Computed values

| Compound | Space group | System | Theory | Remark | Result |
|---|---|---|---|---|---|
| monoclinic Mg3Au2Zn4 | C2/m, monoclinic | (010) facet, 8.5 Å film | HSE06 hybrid DFT | doubtful | electronic DOS in a window of about ±0.2 eV centered on the Fermi energy 0.411 states/eV per atom |
| Mn2Ga2Si | - | (0001)-oriented film, about 10 Å thick (on the ordered crystal's own axes), with In for the outermost Ga | GGA-PBEsol | - | electronic DOS in a window of about ±0.2 eV centered on the Fermi energy 0.737 states/eV per atom; spin polarization near the Fermi level 29.26 %; largest atomic spin magnetic moment 1.941 Bohr magnetons |
| orthorhombic TaVWSi6 | Fmm2, orthorhombic | - | HSE06 hybrid DFT | - | electronic DOS in a window of about ±0.2 eV centered on the Fermi energy 0.242 states/eV per atom |
| monoclinic HfZr2TiN4 | C2/m, monoclinic | - | AM05 | - | electronic DOS in a window of about ±0.2 eV centered on the Fermi energy 0.360 states/eV per atom |